First-principles data

DFT (PBEsol) run on orthorhombic AlNa3GeSe [Ima2, No. 46], (010) face, film thickness 20.6 Å finished: nearest-neighbor distance averaged over all atoms = 2.751 angstrom, slab thickness between the outermost nuclei = 18.89 angstrom, closest atom–atom distance = 2.504 angstrom
DFT (PBE) run on tungsten(IV) sulfide, neutral S-on-W antisite in a sheet, 36-atom simulation cell finished: E_vac − E_CBM = 4.6 eV
DFT (r2SCAN) run on IrCoCdSi [P4mm], (110) surface, 4.0 Å film (remark: doubtful: it includes the strain energy of another functional's geometry) finished: surface energy = 1.6 J m-2
PET-OMAD-S (machine-learned potential) run on chalcopyrite CGSe, (110) face, film thickness 7.9 Å finished: surface energy = 0.4 J m-2
DFT (LDA) run on rutile titanium(IV) oxide, (100) face, film thickness 9.3 Å (remark: doubtful: it includes the strain energy of another functional's geometry) finished: surface energy = 1.0 J m-2 [measured: TiO2 (rutile, P42/mnm): mean surface energy = 2.2 J/m² (anhydrous surface)]
DFT (PBE) run on orthorhombic SnCu2Ag [Ama2, No. 40] finished: cell volume per atom = 16 Å³ per atom
DFT (PBE) run on calcite-type gallium orthoborate [R-3c, No. 167], neutral vacancy on the B sublattice, 40-atom simulation cell finished: average outward breathing displacement of the defect's nearest neighbours = 0.063 angstrom, greatest distance moved by any host atom = 0.063 angstrom
MACE-MPA-0 (machine-learned potential) run on orthorhombic tridymite (silicon(IV) oxide) [C222_1, No. 20], (110) face, film thickness 13.1 Å finished: surface energy = 1.7 J m-2 [measured: SiO2 (amorphous): mean surface energy = 0.259 J/m² (296 K, surface in air, HF solution calorimetry)]
DFT (LDA) run on monoclinic gallia, (100) face, film thickness 18.2 Å (remark: doubtful: it includes the strain energy of another functional's geometry) finished: surface energy = 0.8 J m-2
DFT (PBEsol) run on cubic elpasolite VKRb2F6, O substitutional on F, O doping level: 8.33% (remark: doubtful) finished: density of states within about 0.4 eV of the Fermi energy = 0.264 states/eV per atom, spin polarisation near the Fermi level = 99.48 %
WC run on cubic Nb3Ta [Fm-3m, No. 225] finished: computed band gap = 0.0 eV
HSE06@PBE run on orthorhombic Cd3SSeTe [Imm2, No. 44] finished: computed band gap = 1.1 eV
DFT (PBEsol) run on tetragonal Cu2CeSiGe [I4mm, No. 107] finished: total magnetic moment per atom = 0.1 Bohr magnetons per atom
DFT (PBEsol) run on matlockite PbFCl, Se substitutional on Cl, 1 in every 8 substituted finished: net spin magnetic moment per cell = 1 μB, largest atomic spin magnetic moment = 0.566 μB
PBE0@PBE run on tetragonal lithium tetrathiophosphate [I-42m, No. 121], (100) face, film thickness 8.3 Å finished: VBM depth below vacuum = 6.9 eV
RPBE run on orthorhombic gallium orthoniobate [Cmmm, No. 65], (010) face, film thickness 6.7 Å finished: E_vac − E_CBM = 4.1 eV